First-principles data

Q: What does HSE06 give for an O vacancy near the interface of SiO₂ on strain-relaxed Si₀.₂₅Ge₀.₇₅(001) (site in the amorphous SiO₂ film, 5.4 Å off interface 1, CN = 2 (Si)) (remark: one site in one model; shallow levels aren't counted)?
A: The stable charge state across the Si₀.₂₅Ge₀.₇₅ band gap is 0.00 e.